Calculated properties

Within GGA-PBE, C at the N position (C_N) (site 2 of 4) in triclinic ordered AlTa0.5Nb0.5N2O (P1) (12.5% C doping) is found to have a unit-cell edge length a of 5.521 Å, a b-axis length of 5.834 Å, a c-axis lattice parameter of 5.857 Å, a ⟨d⟩ from the doped site to its 3 NNs of 1.985 Å and a ΔV_atom/V_atom of 1.901 %.
An atomically thin sheet of 3R-MoS2 (R3m) (4 monolayers) was studied in HSE06@PBE (remark: doubtful), where its CBM depth below vacuum equals 3.84 eV. As measured, MoS2 (P63/mmc) has an electron affinity of 4 eV.
tetragonal TiNb (110) (I4_1/amd) (d_slab = 4.6 Å) was studied in GGA-PBEsol, where its E_surf equals 2.04 J m⁻².
Ge at the Al position (Ge_Al) in Zr2AlN MAX phase (12.5% Ge doping) was studied in GGA-PBE, where its electronic DOS in a window of about ±0.4 eV centered on the Fermi energy equals 0.379 states/eV per atom.